DFT results

We ran r2SCAN on MgAgSe2O6 (C2/m, No. 12) (+1.2% uniaxial deformation along [100]) (remark: without LO-TO splitting) and found that its maximum zone-center phonon frequency (no LO-TO splitting) is 920 1/cm. We ran SOGGA on AgLiIn2Se4 (I-4, No. 82) and found that its atomic volume is 26.3 Å^3/atom. When VReS3Te (P3m1) (on the lattice of MoReS3Te) is calculated with r²SCAN+D3(BJ)-ATM, the total magnetic moment per atom is 0.21 Bohr magnetons per atom. We ran r²SCAN+rVV10 on Pb4CdS3Se2 (I4mm) and found that its E_f is -0.69 eV per atom. When GeSi3 (P-4m2, No. 115) is calculated with revPBE0, the computed E_g^dir is 1.932 eV. We ran LDA on Ti2HgI2Br2 (C2/m) and found that its computed band gap E_g is 0.15 eV. We ran HSE06 on BTaO4 (F-43m, No. 216) and found that its E_f is -2.67 eV per atom. We ran MACE-MPA-0 (machine-learned potential) on Pb6CdSe7 (I4/mmm, No. 139) ((110) in-plane biaxial strain of +1%) and found that its atomic volume is 29.9 Å^3/atom. When Hf4AsN2S (P-6m2, No. 187) is calculated with HISS, the computed band gap E_g is 0.00 eV. We ran PBEsol on HfGe2 (P6222, No. 180) (with the lattice vectors of TaGe2) and found that its density of states within about 0.2 eV of the Fermi energy is 0.346 states/eV per atom. We ran PET-OMat-S (machine-learned potential) on Sc4ZrTiIn6 (I4/mmm) and found that its bulk modulus is 71 GPa. When Li2CdSnS3Se (Cm, No. 8) is calculated with PBEsol, the low-frequency dielectric constant is 8.6. When Ga2Al4N3As3 (Pmm2) is calculated with PBEsol (remark: without LO-TO splitting), the maximum zone-center phonon frequency (no LO-TO splitting) is 616 1/cm. When TiCu4Al (F-43m) is calculated with PET-MAD-S 1.6 (machine-learned potential) (remark: without LO-TO splitting), the maximum zone-center phonon frequency (no LO-TO splitting) is 378 1/cm. When HfSe2Br2 (P-1) is calculated with rVV10, the bulk modulus is 26 GPa. When K2TeSe3 (Cc, No. 9) (with the lattice vectors of K2TeS3) is calculated with vdW-DF3-opt2, the computed band gap E_g is 1.77 eV. When CsOsF6 (R-3m, No. 166) (under +2.4% shear between [1-100] and [11-20]) is calculated with PBEsol, the largest local magnetic moment (spin contribution) is 1.587 Bohr magnetons, the strain energy is 0.244 meV atom⁻¹ and the shear stress is 0.173 GPa. We ran WC on Er2SbSe (R-3m) and found that its total magnetic moment per atom is 1.24 Bohr magnetons per atom. We ran r2SCAN on Mg5S4Se (R3m, No. 160) and found that its E_f is -1.62 eV per atom. When P2Se5 (Fdd2, No. 43) is calculated with r2SCAN, the electron band mass is 0.57 m₀. When Zn4SSe3 (P3m1, No. 156) (at a pressure of 6 GPa) is calculated with HSE06, the computed band gap E_g is 2.77 eV. We ran LDA on lithium niobite (LiNbO2) ((11-20) in-plane biaxial strain of +1.6%) and found that its computed E_g^dir is 1.492 eV. When MgMo2O4 (Fd-3m, No. 227) is calculated with HSE06, the density of states within about 0.4 eV of the Fermi energy is 0.340 states/eV per atom. We ran HSE06 on double perovskite Ba2ScNbO6 (Fm-3m) and found that its computed E_g^dir is 4.296 eV.